## trigonal PdNiIn₃ in P3̄m1
rMS-RPBEl results
density of states within about 0.2 eV of the Fermi level: 0.314 states/eV per atom

## EuIn4, (110) film, about 9 Å thick, with Tl for the outermost In
HISS results
density of states within about 0.2 eV of the Fermi level: 0.289 states/eV per atom
largest spin moment on one atom: 7.021 μB

## monoclinic CaPtGe in P2₁/c, (001)-oriented surface, film thickness 10.5 Å
r2SCAN results
density of states within about 0.2 eV of the Fermi level: 0.527 states/eV per atom

## Y₆GaAs₂, (101̄0)-oriented film, slab thickness of about 14 Å, indexed in the ordered cell, Y atoms nearest the surface replaced with Sc
r2SCAN results
density of states within about 0.2 eV of the Fermi level: 1.065 states/eV per atom

## orthorhombic BaZnSn₂ in Cmcm
r2SCAN results
density of states within about 0.2 eV of the Fermi level: 0.273 states/eV per atom

## tetragonal SrIn₈ in I4/mmm, (100)-oriented surface, film thickness 19.6 Å
r2SCAN+D4 results
remark: doubtful: the cells may differ in a second way, such as a distortion that only some of them made, so their differences needn't come from the stated change
density of states within about 0.2 eV of the Fermi level: 0.475 states/eV per atom

## NiCu5 in P-3m1, (10-10) surface, 4.3 Å film
r2SCAN+rVV10 results
density of states within about 0.2 eV of the Fermi level: 0.552 states/eV per atom
spin polarisation near the Fermi level: -38.51 %
largest spin moment on one atom: 0.648 μB

## Mn2Ga2Sn in P-3m1, (0001) surface, 9.9 Å film
LDA results
density of states within about 0.2 eV of the Fermi level: 0.844 states/eV per atom
spin polarisation near the Fermi level: -45.67 %
largest spin moment on one atom: 2.543 μB

## orthorhombic SrGaBi in Pnma, (110)-oriented surface, film thickness 8.4 Å
rev-vdW-DF2 results
density of states within about 0.2 eV of the Fermi level: 0.233 states/eV per atom

## Fe₃Sn, (101̄0)-oriented film, ≈9 Å thick, Sn → Ga substitution at the outermost Sn sites
r2SCAN results
density of states within about 0.2 eV of the Fermi level: 0.638 states/eV per atom
spin polarisation near the Fermi level: -35.51 %
largest spin moment on one atom: 2.829 μB

## Zr3Ti2Zn, (110) film, about 9 Å thick
r2SCAN results
density of states within about 0.2 eV of the Fermi level: 1.401 states/eV per atom

## tetragonal Pd₄P in I4₁/a, (001)-oriented surface, film thickness 5.6 Å
HSE06 results
density of states within about 0.2 eV of the Fermi level: 0.441 states/eV per atom